{"compound": "the gas-phase dissociative electron attachment e⁻ + TeCl3 → TeCl2⁻ + Cl", "method": "CCSD(T)//ωB97X-D3(BJ)", "remark": "not checked against measurements", "thermochemical threshold energy at 0 K [eV]": -1.13}
{"compound": "a 4-atom Ni cluster on bare TiN(111), ending in Ti", "system": "lowest form found, unreacted with the surface", "method": "GGA-PBEsol", "remark": "the same calculation in r2SCAN+rVV10 missed its lab check; the slab's magnetism may be an artefact", "energy per atom relative to the bulk metal [eV]": 0.01, "binding energy per atom against free atoms (positive if bound) [eV]": 5.45, "energy to split into adsorbed clusters of 2 and 2 atoms [eV]": 0.56}
{"compound": "chromium–silver neutral-atom pair in isolation", "system": "lowest electronic state found, relative to the separate atoms", "method": "scalar-relativistic r2SCAN", "remark": "not checked against measurements", "interaction energy (1.2 Å apart) [eV]": 53.97, "interaction energy (1.3 Å apart) [eV]": 35.53, "interaction energy (1.4 Å apart) [eV]": 22.82, "interaction energy (1.5 Å apart) [eV]": 14.61, "interaction energy (1.6 Å apart) [eV]": 9.229, "interaction energy (1.8 Å apart) [eV]": 3.213}
{"compound": "amorphous InGaZnO4 (cooled at 3 K/ps)", "system": "O atom (bonded to 2 In and 2 Ga; 1.99 Å from the defect) at an O vacancy holding two H (charge +2; as one H on metal and a hydroxyl; the missing O was bonded to 3 Ga; nearest metals Ga at 1.6 Å, Ga at 2.1 Å, Ga at 2.7 Å, Ga at 2.9 Å and In at 3.4 Å)", "method": "r2SCAN meta-GGA", "remark": "such values missed their lab check; a learned potential made the glass; includes a lasting rearrangement of the glass", "quadrupole coupling C_Q of ¹⁷O [MHz]": -2.01, "field-gradient asymmetry η": 0.35}
{"compound": "4H-SiC", "space_group": "P6_3mc, #186", "system": "N interstitial adjacent to a H interstitial, net spin 1 μB at charge +1 and 0 μB at charge 0", "method": "r2SCAN + one-dimensional multiphonon theory with HSE06 coupling", "remark": "such values missed their lab check badly, and real capture can be far faster", "direct multiphonon capture cross-section at 300 K (hole capture at charge 0) [cm²]": 2.3e-15}
{"compound": "rock salt ZnO with Li on 4.17% of the cation sites and In on 4.17% of the cation sites", "system": "stress-free, one quasi-random Zn44Li2In2O48 cell", "method": "GGA-PBEsol", "remark": "not checked against measurements", "lattice constant a [Å]": 4.278}
{"compound": "gallium nitride GaN", "system": "Ga vacancy adjacent to Si on the Ga site, charge 0, spin 1, about C1 symmetry, nucleus: N with 3 Ga at 1.91 to 1.93 Å, 3.6 Å from the atom with the most spin", "method": "r2SCAN on HSE06 geometries", "remark": "the ground state is unsure; in a test radical the isotropic part was over 25% off the all-electron value", "isotropic ¹⁴N hyperfine coupling a [MHz]": 29.8, "axial ¹⁴N hyperfine coupling b (A∥ = a + 2b) [MHz]": 18.3}
{"compound": "Li-Ga compound Li2Ga", "space_group": "Cmcm, #63", "system": "r2SCAN structure, axes c < a < b", "method": "r2SCAN meta-GGA", "ballistic conductance per area (across the (111) plane) [×10¹⁵ S/m²]": 0.494}
{"compound": "clean W(110) surface", "system": "O atom (bonded to H and C, and to W of the surface) of intact adsorbed EtCOOH, coverage 0.88 per nm²", "method": "PBEsol ΔSCF on r2SCAN+rVV10 geometries", "remark": "its lab check passed, but had no case like this", "core-level O 1s binding energy (from the Fermi level, calibrated to one measured line) [eV]": 533.38}
{"compound": "COH adspecies on the Al termination of Al3Ti(110)", "method": "optB88-vdW//rev-vdW-DF2", "remark": "the same calculation in rev-vdW-DF2 missed its lab check", "formation energy (against CH4(g), H2O(g) and H2(g)) [eV]": 2.05}
{"compound": "reaction of adsorbed hfac with adsorbed HCOOH to give adsorbed Hhfac and adsorbed HCOO on Cu(111)", "system": "Hhfac: hexafluoroacetylacetone (enol), hfac: hexafluoroacetylacetonate", "method": "rev-vdW-DF2", "remark": "not checked against measurements", "reaction energy (each species adsorbed separately) [eV]": -0.26}
{"compound": "nickel palladium arsenide NiPdAs", "space_group": "P-62m, #189", "system": "r2SCAN structure", "method": "r2SCAN meta-GGA", "product ρλ of resistivity and mean free path (constant mean free path, along a) [×10⁻¹⁶ Ω m²]": 13.2, "product ρλ of resistivity and mean free path (constant mean free path, along c) [×10⁻¹⁶ Ω m²]": 11.8, "product ρλ of resistivity and mean free path (constant mean free path, from the conductivity's mean over directions) [×10⁻¹⁶ Ω m²]": 12.7}
{"compound": "alpha-quartz SiO2", "space_group": "P3_221, #154", "system": "Sc on the Si site", "method": "DD-RSH-CAM", "remark": "this method missed its lab check on levels", "emission width at 300 K (electron capture at charge 0) [eV]": 0.96}
{"compound": "3-atom Rh nucleus on F-covered α-Al2O3(0001) with an areal density of 15.3 bridging F atoms per nm²", "system": "lowest form found, unreacted with the surface", "method": "GGA-PBEsol", "remark": "the same calculation in r2SCAN+rVV10 missed its lab check", "binding energy per atom against isolated adatoms (positive if bound) [eV]": 2.65, "energy to detach one atom as an isolated adatom [eV]": 4.03, "energy per atom relative to the bulk metal [eV]": 4.01, "binding energy per atom against free atoms (positive if bound) [eV]": 2.67}
{"compound": "La–Ge co-doped polar o-phase Hf0.5Zr0.5O2 (Pca2_1) with La on 6.25% and Ge on 3.12% of cation sites, compensated by vacancies on 1.56% of O sites", "system": "stress-free, one quasi-random Zr15Hf14La2GeO63 cell, lowest unconstrained path found for polarization reversal in 32 formula units", "method": "DFT-LDA", "remark": "not checked against measurements", "switching barrier [meV per formula unit]": 15.7}
{"compound": "Si(111) with all top-layer Si atoms singly H-terminated", "system": "reaction Si-H* + InMe3 → Si-InMe2* + CH4 (ligand exchange on a hydrogen-ended surface), 1.15 nm² cell", "method": "transition-state theory on r2SCAN+rVV10", "remark": "not checked against measurements", "log10 of the rate constant of crossing the barrier in s⁻¹ (from the adsorbed state, 300 °C)": 2.2, "log10 of the rate constant of crossing the barrier in s⁻¹ (from the adsorbed state, 400 °C)": 3.5}